| formula | system | theory | remark | vertical level above valence band of 4H-SiC (charge +1 to 0) [eV] | relaxation energy after the vertical transition (charge +1 to 0) [eV] | mass-weighted displacement ΔQ between the charge states (+1/0) [amu^½ Å] |
|---|---|---|---|---|---|---|
| C replacing Si near the interface between nitrided SiO<sub>2</sub> and the 4H-SiC(11-20) substrate | 3.7 Å into the 4H-SiC from interface 1, at a site bonded to 4 C | HSE | one site in one model; this method missed its lab check; includes rebonding | 1.38 | 1.27 | 4.5 |